Simulation summary

Q: What does r2SCAN+rVV10 give for a freestanding HfO2 membrane with (101) faces and 8 cation layers, derived from the polar oIII polymorph (Pca2_1) (polar along c, F⁻ addition (positive face) paired with O-to-F exchange (negative face), 1 of each per cell, in-plane area 36 Å²) (remark: not checked against measurements)?
A: The surface stress σ_s parallel to the 5.01 Å side of the cell (+ tensile, − compressive) is 0.17 N/m, the surface stress component perpendicular to the 5.01 Å axis (positive in tension) is 5.26 N/m and the absolute in-plane shear surface stress parallel to the 5.01 Å cell edge is 0.51 N/m.